a-AlBaMgSiON (20.2 at.% Al, 8.8 at.% Ba, 8.3 at.% Mg, 6.6 at.% Si, 47.1 at.% O and 9 at.% N); r2SCAN+rVV10 (remark: a learned potential made the glass); ρ: 3.69 g/cm3